DFT results

GGA-PBEsol gives a neutral antimony monovacancy in Al3Ga2P3Sb2 (space group Imm2) (30-atom host supercell, chemical potentials taken from the elemental phases) (remark: doubtful: it relaxed to a cell whose proportions differ from the given one's by over 8%) a ΔE_f of 2.7 eV.
LDA predicts that a neutral cobalt monovacancy in ZnCo2Zr (space group P4/mmm) (32-atom host supercell, chemical potentials taken from the elemental phases) (remark: doubtful: it includes the strain energy of another functional's geometry) has a ΔE_f of 1.6 eV.
vdW-DF-cx gives a neutral Ag vacancy in Ag6InGa8 (space group R-3) (30-atom cell, from the pure elements) (remark: doubtful: it includes the strain energy of another functional's geometry) a ΔE_f of 0.5 eV.
MACE-MPA-0 (machine-learned potential) gives a neutral copper monovacancy in CuIr2Sc4Mg (space group R-3m) (32-atom host supercell, chemical potentials taken from the elemental phases) a ΔE_f of 0.6 eV.